Simulation summary

TeSe2O6 [P21/c] by MS2 → calculated E_gap 1.89 eV